Simulation summary

Ti3IrSi4 (space group Pm) was studied in TPSS, where its DOS within ~0.4 eV of EF equals 0.559 states/eV per atom. Within GGA-PBE, a Sb_{Si} center (site 3 of 4) in LaTi₃Si₄ (space group #6) (6.25% Sb doping) is found to have a DOS within ~0.4 eV of EF of 0.617 states/eV per atom. Within GGA-PBE, a Ga_{Si} center in MoSiC₂ (space group #186) (1 out of 8) is found to have a DOS within ~0.4 eV of EF of 0.436 states/eV per atom. An O_{N} center (next to 3 Hf and 3 Ti) in HfTi₃N₄ (space group #166) (1 out of 16) was studied in r2SCAN meta-GGA, where its DOS within ~0.4 eV of EF equals 0.385 states/eV per atom.